According to r²SCAN, W<sub>2</sub>Re<sub>4</sub>BeB<sub>2</sub> in Pbcn has a G of 189 GPa and a Young's modulus E of 482 GPa.

At the r²SCAN level, BaNb4O6 in P4/mmm shows a G of 121 GPa and a Young's modulus E of 302 GPa.